DFT results

PBEsol predicts that GeTaW (P$\bar{6}$2m, No. 189) has a DOS within ~0.4 eV of E$_{F}$ of 0.395 states/eV per atom. r²SCAN predicts that the (001) face of NiRu$_{6}$Ta$_{5}$ (Immm, No. 71) (12.8 Å film) has a surface formation energy of 2.72 J m⁻².